Simulation summary

formula & case & method & remark & shortest bond from adsorbate Si to surface W [Å] & shortest bond from adsorbate Si to surface Si [Å] & longest I-Si bond length within the adsorbate [Å] & Si-H bond length within the adsorbate [Å] \\
\hline
SiHI$_{2}$* on CH$_{3}$-precovered Si-terminated t-WSi$_{2}$(112) (4.8 CH$_{3}$ per nm²) & 1.24 nm² cell & rev-vdW-DF2 & the surface itself rearranges; the layer rearranges into a higher form than its reference, and a lower one may exist & 2.56 & 2.74 & 2.55 & 1.51 \\